Calculated properties

Within DFT (r2SCAN), a nearest-neighbor B_{In}–Hᵢ pair in zinc-blende indium monophosphide in F-43m (most stable geometry for each charge state) is found to have a defect relaxation volume in charge state -1 at E_F = E_VBM of -25.2 Å^3, a charge-state -1 relaxation volume, Fermi level pinned to the conduction band edge of -38.9 Å^3, a dE_f/dε_∥ ((001) biaxial strain, tension positive, charge state -1, E_F = E_VBM) of 98 meV/%, a lowest slope of formation energy vs. tensile strain among defect orientations, uniaxial stress along [110], charge -1, Fermi level at the valence band maximum of 14 meV/% and a maximum strain derivative of the defect formation energy over orientations, uniaxial tension along [110], charge state -1, Fermi level at the VBM of 83 meV/%.

Sc-doped polar orthorhombic Hf₀.₅Zr₀.₅O₂ (Pca2₁) with Sc on 6.25% of cation sites and charge-compensating vacancies on 1.56% of O sites ((111)-oriented film at +3% biaxial strain, single Hf₁₅Zr₁₅Sc₂O₆₃ special quasirandom structure) was studied in DFT (r2SCAN) (remark: not checked against measurements), where its mean static k value at fixed strain equals 31.5, its film k value (static, out-of-plane, fixed strain) equals 30.0, its ⟨ε_∞⟩ equals 4.79, its clamped static relative permittivity along a (long axis) equals 21.5, its ε_22(0), electronic plus ionic, at fixed strain equals 32.4 and its ε_33^S (static, polar axis c) equals 40.6.

Within r²SCAN with a full core hole, an O atom (neighbours In at 2.06 Å (which has 5 O), In at 2.07 Å (6 O), In at 2.12 Å (5 O), Zn at 2.48 Å (5 O)) in a-InGaZnO (In:Ga:Zn = 4:1:1) (pristine, quenched model 4, 1 eV broadening, energies calibrated against the measured ZnO peak) (remark: not checked against measurements; a learned potential made the glass) is found to have a peak absorption cross section at the oxygen K edge (1st peak out of 3) of 1.04 Mb, an absolute height of the 2nd of 3 peaks in the oxygen K-edge absorption spectrum of 0.77 Mb and an O K-edge XANES peak cross-section (peak 3 of 3) of 0.66 Mb.

Within RPBE on r²SCAN+rVV10 geometries, Pd adatom on free-standing h-BN monolayer containing a four-atom nanopore (one N and its three nearest neighbours) with one H attached to each of its 6 rim atoms (remark: not checked against measurements) is found to have a trans-sheet penetration energy barrier measured from the as-landed position of 0.80 eV.

Within r²SCAN+rVV10, initially bare Ge(100), with buckled dimers (p(2×2)), after adsorbing 3.1 F per nm² (1.28 nm² cell) is found to have a no. of broken back bonds (whole cell) of 0.0.

co-substituted antipolar Pbca-HfO₂ with Y at a cation fraction of 3.12% and F at an anion fraction of 1.56% (no applied stress, one SQS realization with cell contents Hf₃₁YO₆₃F) was studied in DFT (r2SCAN) (remark: not checked against measurements), where its smallest pseudocubic lattice constant equals 5.017 angstrom, its pseudocubic lattice parameter b_pc, with a_pc ≤ b_pc ≤ c_pc equals 5.076 angstrom and its longest edge of the pseudocubic cell equals 5.237 angstrom.

Within LAK + a wind-force scattering model, a single Al self-diffusion hop by the vacancy mechanism in Al₃Ir in P6₃/mmc (Al(2b) → Al(4f) jump, 2.8 Å, fractional vector (0.67, 0.33, -0.17)) (remark: the same calculation in r2SCAN missed its lab check; the lattice has imaginary phonons in one or more functionals; its sign is often wrong in transition metals; the jump passes through an intermediate minimum) is found to have a wind effective charge–resistivity product K for current along the hop direction (negative if the atom is pushed with the electrons) of -98 μΩ·cm.

BF₃ adsorbed on a β-Si₃N₄(0001) surface terminated with 6.0 OH nm⁻² and 6.0 NH nm⁻² (molecular adsorbate, areal density 0.67 nm⁻²) was studied in ωB97M-V//r²SCAN+rVV10 (remark: not checked against measurements; the surface is metastable, as it has a lower form; a bond of the surface opens), where its E_ads (negative for stable adsorption) equals -0.87 eV.